Simulation summary

Calculations on a Pd dopant on a Pt site (Pd_Pt) (site 1 of 3) in Ta-Pt-Zn compound Ta₄Pt₅Zn (P4/mmm) (Pd doping level: 4%) with DFT (r2SCAN) yield a lattice constant a of 2.816 Å, a lattice constant c of 19.84 Å, a mean distance from the doped site to its 12 nearest neighbours of 2.842 Å and a change in volume per atom of -0.136 %.
With r2SCAN+rVV10, we obtain for a vanadium dopant on a W site in Mo2 Se2 Te4 W1 (P6̄m2) (sublattice concentration 1/4) a lattice constant a of 3.460 Å, a lattice constant c of 21.36 Å, a mean distance from the doped site to its 6 nearest neighbours of 2.525 Å and a change in volume per atom of -0.294 %.
With DFT (PBEsol), we obtain for nickel germanide (Ni₅Ge) (Cmmm) a lattice constant a of 3.547 Å, a lattice constant b of 10.36 Å, a lattice constant c of 3.508 Å, a density of 9.432 g/cm³, a mean distance to the nearest neighbour of 2.455 Å and a shortest distance between two atoms of 2.449 Å.
With DFT (r2SCAN), we obtain for an In dopant on an Al site (In_Al) (next to 6 Al and 6 Cu) in Ni-Cu-Al compound NiCu₂Al₂ (R3m) (sublattice concentration 1/14) a lattice constant a of 2.702 Å, a lattice constant c of 30.36 Å, a mean distance from the doped site to its 12 nearest neighbours of 2.717 Å and a change in volume per atom of 1.844 %.
With DFT (r2SCAN), we obtain for YSc2GaC (P4/mmm) a lattice constant a of 4.507 Å, a lattice constant c of 4.807 Å, a density of 4.431 g/cm³, a mean distance to the nearest neighbour of 2.470 Å and a mean distance from Ga to its 12 nearest neighbours of 3.259 Å.
Calculations on a Si dopant on a Ga site (Si_Ga) (site 1 of 3) in Sr-Pt-Pd-Ga compound Sr₂PtPd₃Ga₄ (P4̄m2) (sublattice concentration 1/16) with DFT (r2SCAN) yield a lattice constant a of 4.423 Å, a lattice constant c of 10.13 Å, a mean distance from the doped site to its 4 nearest neighbours of 2.474 Å and a change in volume per atom of -0.428 %.
Calculations on a Hf dopant on a Ti site (Hf_Ti) (14-fold site) in Ti-Mo-Bi compound Ti₅MoBi₂ (I4/mmm) (sublattice concentration 1/20) with DFT (r2SCAN) yield a lattice constant a of 4.961 Å, a lattice constant c of 12.04 Å, a mean distance from the doped site to its 14 nearest neighbours of 3.117 Å and a change in volume per atom of 0.961 %.
With DFT (r2SCAN), we obtain for a C dopant on a N site (C_N) in N1 O3 Sc3 (P2₁/m) (sublattice concentration 1/4) a lattice constant a of 5.982 Å, a lattice constant b of 3.167 Å, a lattice constant c of 8.721 Å, a mean distance from the doped site to its 5 nearest neighbours of 2.238 Å and a change in volume per atom of 1.068 %.